tetragonal Y₂Mn₃NiSi₄ (space group No. 115) / r2SCAN / electronic DOS in a window of about ±0.2 eV centered on the Fermi energy: 0.438 states/eV per atom / degree of spin polarisation around E_F: 6.07 % / maximum atom-resolved spin moment: 3.368 μB
monoclinic Pb₃MoO₆ (space group No. 12), -1% (001) biaxial strain / HSE12s / strong-absorption edge at α = 10 × 10⁴ cm⁻¹: 3.114 eV / reflectivity at 589 nm: 22.75 % / refractive index at a wavelength of 589 nm: 2.824 / extinction coefficient at 589 nm: 0.000 / refractive index at a wavelength of 193 nm: 2.038 / extinction coefficient at 193 nm: 1.464
orthorhombic N₂O (space group No. 62) / DD-r2SCANH / calculated band-gap energy: 10.88 eV
hexagonal SnTe (space group No. 194) / PBEsol / electronic DOS in a window of about ±0.2 eV centered on the Fermi energy: 0.199 states/eV per atom / average Fermi velocity: 6.667 10⁵ m/s
tetragonal Ca₂Ag₈BiSb (space group No. 115), applied [100]–[001] shear of +6.75% / LDA / electronic DOS in a window of about ±0.4 eV centered on the Fermi energy: 0.340 states/eV per atom
cubic Sc₂IrCu (space group No. 225) / HISS / electronic DOS in a window of about ±0.2 eV centered on the Fermi energy: 0.388 states/eV per atom / average Fermi velocity: 6.310 10⁵ m/s / polycrystalline shear modulus in the Voigt-Reuss-Hill approximation: 52.19 GPa / Hill-averaged Young's modulus: 138.9 GPa / elastic modulus C11: 189.7 GPa / elastic modulus C12: 109.8 GPa
monoclinic GaBr₂ (space group No. 8) / mTASK / calculated band-gap energy: 4.28 eV
GaBPAs (space group R3m) / PBEsol / bulk modulus: 103 GPa